First-principles data

| Compound | Space group | Case | Functional | Remark | Result |
|---|---|---|---|---|---|
| InGaZnO4 | P2/m | point defect Re_Ga, Ga and Zn ordered in rows, charge +3, spin 1/2, about Cs symmetry, nucleus: O with 1 Re at 1.87 Å and 3 In at 2.34 to 2.38 Å, 1.87 Å from the atom with the most spin | HSE06 hybrid DFT | - | site-projected net spin of p character (PAW sphere) 0.052 electrons |
| 1 ML H(fcc)/Ru(0001) | - | C atom (in C9H24NO3Si, which has no bond to the surface; bonded to 3 H and C; one of 3 alike) of reacted (3-aminopropyl)triethoxysilane (turned into C9H24NO3Si (with H from the slab, with no bond to the surface)), coverage 0.63 per nm² | r²SCAN on r²SCAN+rVV10 geometries | other products may be lower | Bader atomic charge q(C) in the electronic ground state 0.00 e; spread of the C 1s initial-state shifts across like atoms (highest minus lowest) 0.51 eV |
| alpha-quartz SiO2 | P3221 | As_Si–C_O complex, charge 0, spin 1/2, about C1 symmetry, nucleus: O with 1 C at 1.35 Å and 1 Si at 1.64 Å, 1.35 Å from the atom with the most spin | HSE06 hybrid DFT | - | site-projected net spin of p character (PAW sphere) 0.082 electrons |
| CCHCHCHCCHCHC on I/Rh(111) at an I precoverage of 3.0 atoms/nm² | - | 1.01 nm² cell | rev-vdW-DF2 | - | total net Bader charge summed over the adsorbate atoms -0.86 e; adsorption-induced work function change -0.32 eV; highest harmonic wavenumber of the adsorbate 3081 cm^-1 |
| the reaction CH2NH2* → CHNH2* + H* on Si-terminated IrSi(011) (axes b < a < c) | - | - | harmonic transition-state theory on RPBE//rev-vdW-DF2 | - | decadic logarithm of the forward rate coefficient in s⁻¹ at 200 °C 8.1; decadic logarithm of the forward rate coefficient in s⁻¹ at 300 °C 9.1; decadic logarithm of the forward rate coefficient in s⁻¹ at 400 °C 9.8; 300 °C reverse rate constant per site at unit coverages, log10(k/s⁻¹) 11.1 |
| dissociation of adsorbed SiH2Br into adsorbed SiH2 and Br on Mo(321) | - | - | harmonic transition-state theory on optB88-vdW//rev-vdW-DF2 | the same calculation in rev-vdW-DF2 missed its lab check on barriers | decadic logarithm of the forward rate coefficient in s⁻¹ at 200 °C 10.9; decadic logarithm of the forward rate coefficient in s⁻¹ at 300 °C 11.2; decadic logarithm of the forward rate coefficient in s⁻¹ at 400 °C 11.4; 300 °C reverse rate constant per site at unit coverages, log10(k/s⁻¹) -1.1 |
| clean TiN(100) | - | surface Ti atom (bonded to 5 N, and to Pt of the adsorbate; 0.2 Å above the adsorbate-free surface's top heavy atom) beside intact adsorbed Pt(MeCp)Me3, coverage 0.86 per nm² | PBEsol ΔSCF on r²SCAN+rVV10 geometries | its lab check passed, but had no case like this; partly dissociated, with a bond stretched by over 18%; its calibration, in a metal, may not carry over | binding energy of the Ti 2p3/2 photoemission line (zero at the Fermi level, calibrated using one measured line) 455.36 eV |
| Pca2_1 HfO2 (110) slab in vacuum (8 cation layers) | - | polar axis c, at -3% biaxial strain, bare | one-shot HSE06 on r²SCAN+rVV10 orbitals and geometries | not checked against measurements; it may have no barrier to the lower form; only metastable; the k-mesh can miss a band edge | ionization energy averaged over both surfaces 6.26 eV; mean electron affinity of the two faces 1.35 eV; calculated energy band gap (counting any surface states) 4.91 eV |